We ran r2SCAN meta-GGA on recoil-free γ-ray resonance absorption by iridium-193 in Zr3Co2Ir (Cmmm) and found that its nuclear quadrupole splitting of Ir is 2.44 mm/s, its electric field gradient (EFG) V_zz at iridium nuclei is 15.6 ×10²¹ V/m² and its quadrupole asymmetry parameter for iridium is 0.29.

We ran r2SCAN+rVV10 on Y3IrI3 (P21/m) and found that its electric field gradient (EFG) V_zz at iridium nuclei is -20.4 ×10²¹ V/m², its quadrupole asymmetry parameter for iridium is 0.36, its abs(C_Q) for Ir is 402 MHz and its highest ν_NQR(Ir) is 205 MHz.

When CsCeAuTe3 (Cmcm) is calculated with r2SCAN+rVV10, the electric field gradient (EFG) V_zz at gold nuclei is -5.21 ×10²¹ V/m² and the quadrupole asymmetry parameter for gold is 0.14.

We ran r2SCAN + SOC on n-type carriers in CaRhIn4 (Pmma) (remark: The undoped crystal's own electrons and holes change the coefficient by 10 μV/K or more up to 10²¹ per cm³ at 300 K, up to 10²¹ at 600 K and up to 10²¹ at 900 K, and the second set's often at heavier doping and lower temperature too. Those values, of which some even have their sign reversed, hang on the overlap, and on giving electrons and holes the same relaxation time. HSE06 gives these bands no gap) and found that its Seebeck coefficient at 600 K and a carrier concentration of 1e+18 cm⁻³ is 3 μV K⁻¹, its Seebeck coefficient at 600 K and a carrier concentration of 1e+19 cm⁻³ is 3 μV K⁻¹, its Seebeck coefficient at 600 K and a carrier concentration of 1e+20 cm⁻³ is 4 μV K⁻¹ and its Seebeck coefficient at 600 K and a carrier concentration of 1e+21 cm⁻³ is 6 μV K⁻¹.

When CsPbCo2Br8 (R-3) is calculated with r2SCAN meta-GGA, the site-averaged Co spin moment (incl. induced contributions) is 3.48 μ_B.

When Sc2FeAgC (P4/mmm) is calculated with r2SCAN + SOC, the magnetic anisotropy energy density is -0.30 MJ/m³ and the MCA energy is -0.15 meV per magnetic atom.

We ran r2SCAN meta-GGA on MgPt2Au (I4/mmm) and found that its electric field gradient (EFG) V_zz at platinum nuclei is 10.7 ×10²¹ V/m² and its quadrupole asymmetry parameter for platinum is 0.00.

We ran r2SCAN meta-GGA on ScRhCuAu (Pmmm) and found that its abs(C_Q) for Au is 246 MHz and its highest ν_NQR(Au) is 125 MHz.

When Fe3Zn4 (P6_3/m) is calculated with r2SCAN + SOC, the Fe orbital moment for magnetization along the c axis is 0.053 μ_B and the Fe orbital moment for magnetization along the a axis is 0.054 μ_B.

We ran r2SCAN+rVV10 and r2SCAN on BaTm2S4 (Pnma) and found that its h⁺ polaron eff. mass is 1.5 mₑ.

We ran r2SCAN+rVV10 on Al3Sc(111)/Mo2C(101) (ζ-Fe2N structure) (remark: this method failed its lab check) and found that its ideal work of separation (W_sep) is 3.31 J/m^2, its work of adhesion (capped at twice the metal surface energy) is 3.03 J/m^2 and its Young–Dupré contact angle is 0 °.

We ran r2SCAN with HSE06 band edges on zirconium on the hafnium site in ordered Hf0.5Zr0.5O2 (P-1) (defect formation energy minimized over growth conditions) (remark: further charges may be stable) and found that its defect formation energy ΔH_D,q (q = 0, E_F = E_V) is 0.00 eV.

When Ag3(AsF6)F6 (P-1) is calculated with r2SCAN shifted to the HSE06 gap, the RI at 589 nm is 1.88.

We ran r2SCAN meta-GGA on La2MgCo2 (Immm) and found that its mean spins by Hirshfeld partitioning (Co) is 1.23 μB.

We ran r2SCAN+rVV10 on monolayer PtS2 on Pd(110) and found that its change in E_vac after adding the 2D layer is 0.527 eV.

When recoil-free γ-ray resonance absorption by gold-197 in MnAu2Zn5 (I4/mmm) is calculated with r2SCAN meta-GGA, the nuclear quadrupole splitting of Au is 0.69 mm/s, the electric field gradient (EFG) V_zz at gold nuclei is 6.48 ×10²¹ V/m² and the quadrupole asymmetry parameter for gold is 0.00.

When PtF4(010) (Fdd2) deposited on ZrO2(110) (P2_1/c) is calculated with r2SCAN+rVV10, the separation work is 1.05 J/m^2 and the interface dipole is 3.74 eV.

We ran r2SCAN meta-GGA on Na2HgS2 (Pbca) and found that its electric field gradient (EFG) V_zz at mercury nuclei is -74.4 ×10²¹ V/m², its quadrupole asymmetry parameter for mercury is 0.01, its abs(C_Q) for Hg is 696 MHz and its highest ν_NQR(Hg) is 348 MHz.

We ran HSE06 hybrid DFT on interstitial silver in Ta28.57O71.43 glass (remark: this method missed its lab check; a learned potential made the glass; often inside a band) and found that its standard deviation of the vertical +1 → +2 trap level above the valence band edge, taken over sites is 0.15 eV.

When a sulfur dopant on a fluorine site in ThNF (R-3m) is calculated with r2SCAN with HSE06 band edges, the (0/1-) charge transition level below the CBM is 3.24 eV.

When WFe5 (P4/mmm) is calculated with r2SCAN + SOC, the W orbital moment for magnetization along the c axis is 0.040 μ_B and the W orbital moment for magnetization along the a axis is 0.041 μ_B.

We ran r2SCAN meta-GGA on MgIn2Sn (P4mm) and found that its energy above the ground-state hull is 90 meV/atom.

We ran PBE0 on a silicon dopant on an aluminum site complexed with interstitial hydrogen in rhombohedral perovskite LaAlO3 (remark: Si_Al–H_i(+2) is lower with its parts further apart) and found that its E_b for (Si(Al)–H(i))^•• formed from Si(Al)^• + H(i)^• (energy released on pairing) is -0.26 eV.

We ran r2SCAN+rVV10 on SiGe(110) (F-43m) deposited on AlP(110) (F-43m) and found that its interface dipole is 0.34 eV.